Simulation summary

When the Cu/Cu via interface, fcc (111) on both sides, with 7.5 H atoms/nm² at the interface (listed from the bottom up, close-packed rows parallel, the two leads aligned) is calculated with r²SCAN (remark: an idealized interface), the Bader charge of interlayer H, averaged over atoms is -0.28 e and the d_min(H-Cu) is 1.82 Å.

We ran r²SCAN on the Rh/Rh via interface, fcc (111) on both sides, with 12.4 H atoms/nm² at the interface (listed from the bottom up, close-packed rows parallel, the two leads aligned) (remark: an idealized interface) and found that its Bader charge of interlayer H, averaged over atoms is -0.10 e and its d_min(H-Rh) is 1.95 Å.

We ran r²SCAN on the Mo/Mo via interface, bcc (110) on both sides, with 3.6 H atoms/nm² at the interface (listed from the bottom up, close-packed rows parallel) (remark: an idealized interface) and found that its Bader charge of interlayer H, averaged over atoms is -0.56 e and its d_min(H-Mo) is 1.84 Å.

We ran r²SCAN on the hcp Ru(0001) / 7 H atoms per nm² / hcp Ru(0001) junction (listed from the bottom up, close-packed rows parallel) (remark: an idealized interface) and found that its Bader charge of interlayer H, averaged over atoms is -0.23 e and its d_min(H-Ru) is 1.92 Å.